Calculated properties

Crystal, Symmetry, Method, Result
intermetallic TiIrCuZn, F-43m, DFT-r2SCAN, mean atoms-in-molecules (AIM) charge on Ti 1.51 e; mean atoms-in-molecules (AIM) charge on Ir -1.58 e; mean atoms-in-molecules (AIM) charge on Cu -0.22 e; mean atoms-in-molecules (AIM) charge on Zn 0.29 e
MnGa₂Se₃S, P1, DFT-r2SCAN, VBM-referenced center of mass of the occupied Se 4p partial DOS -2.33 eV; n(S 3p) per atom summed over filled states 4.7; VBM-referenced center of mass of the occupied S 3p partial DOS -2.78 eV
Ca₂CdAsP, Cmc2₁, r²SCAN+rVV10, n(P 3p) per atom summed over filled states 4.8; VBM-referenced center of mass of the occupied P 3p partial DOS -1.86 eV
hafnium titanium nitride (HfTiN), Pmn2₁, DFT-r2SCAN, 11 component of the elastic stiffness tensor in Voigt notation 425 GPa; 12 component of the elastic stiffness tensor in Voigt notation 133 GPa; 13 component of the elastic stiffness tensor in Voigt notation 78.6 GPa; 22 component of the elastic stiffness tensor in Voigt notation 299 GPa; 23 component of the elastic stiffness tensor in Voigt notation 191 GPa; 33 component of the elastic stiffness tensor in Voigt notation 296 GPa
strontium palladium gallium germanide (Sr₂Pd₃GaGe₄), P-4m2, DFT-r2SCAN, n(Pd 4d) per atom summed over filled states 9.3; DOS-weighted average of E − EF over occupied Pd 4d states -3.46 eV; n(Ga 4s) per atom summed over filled states 1.1; DOS-weighted average of E − EF over occupied Ga 4s states -6.80 eV; n(Ga 4p) per atom summed over filled states 2.2; DOS-weighted average of E − EF over occupied Ga 4p states -4.02 eV
GdFe₂GeP, I4mm, DFT-HSE06, calculated band gap Eg 0.00 eV
tin selenide (SnSe₃), P2₁/m, r²SCAN+rVV10, "absorption cross section per particle volume (C_abs/V) for a small sphere immersed in water, 400 to 700 nm 20 μm²/μm³; absorption cross section per particle volume (C_abs/V) for a small sphere immersed in water, 700 to 1350 nm 5.8 μm²/μm³"
BaPtAs2, P2/m, r²SCAN+rVV10, ε2 at 3 eV excluding the intraband (Drude) term 9.3; ε2 at 5 eV excluding the intraband (Drude) term 9.6